crystal & system & method & result \\
\hline
surface reaction Pt(CH$_{2}$CHCH$_{2}$)(ads) + O(ads) → Pt(CH$_{2}$CCH$_{2}$)(ads) + OH(ads) on Pt(111) & - & rev-vdW-DF2 & C–H distance in the transition state, breaking bond 1.33 Å; H···O distance in the TS geometry (bond making) 1.30 Å; imaginary frequency of the transition state (magnitude, rigid slab) 1403 cm^-1; transition-state net Bader charge of the adsorbate -0.50 e; ΔZPE‡ (forward) -0.19 eV \\
the reaction Rh(acac)(cod)* → Rh(cyclo[CH2CH2CHCHCH2CHCHCH])(acac)* + H* on Rh(111) precovered with 5.1 O per nm² & 1.57 nm² cell, acac: acetylacetonate, cod: 1,5-cyclooctadiene & rev-vdW-DF2 & C–H distance in the transition state, breaking bond 1.59 Å; imaginary frequency of the transition state (magnitude, rigid slab) 791 cm^-1; transition-state net Bader charge of the adsorbate -0.18 e; ΔZPE‡ (forward) -0.20 eV \\
CCCHCHO* → CCCHCO* + H* on Ir(100) & - & rev-vdW-DF2 & C–H distance in the transition state, breaking bond 1.30 Å; imaginary frequency of the transition state (magnitude, rigid slab) 107 cm^-1; transition-state net Bader charge of the adsorbate -0.58 e; ΔZPE‡ (forward) -0.13 eV \\
reaction Ru(C6H6)(chd)* → Ru(cyclo[CH2CHCHCHCHCH])(C6H6)* + H* on Ru(10-11) & chd: 1,3-cyclohexadiene & rev-vdW-DF2 & C–H distance in the transition state, breaking bond 1.44 Å; imaginary frequency of the transition state (magnitude, rigid slab) 732 cm^-1; transition-state net Bader charge of the adsorbate -0.06 e; ΔZPE‡ (forward) -0.20 eV \\
reaction Hf(CH3O)(MeCp)2(CH3)* → Hf(cyclo[C(CH2)CHCHCHCH])(CH3O)(MeCp)(CH3)* + H* on Hf/N-terminated HfN(100) & - & rev-vdW-DF2 & C–H distance in the transition state, breaking bond 1.65 Å; imaginary frequency of the transition state (magnitude, rigid slab) 1078 cm^-1; transition-state net Bader charge of the adsorbate -1.23 e; ΔZPE‡ (forward) -0.16 eV \\